H/Si(111), coverage 5.2 H nm⁻², adsorbed on the clean 2×2 adatom/rest-atom reconstruction, A = 1.53 nm² per surface cell / r2SCAN+rVV10 (remark: a rebuilt layer, which a real surface needn't reach; from a provisional projection) / mean H-Si ICOHP (added H bonded to 1 Si) -5.99 eV / mean H-Si bond order ICOBI (added H bonded to 1 Si) 0.93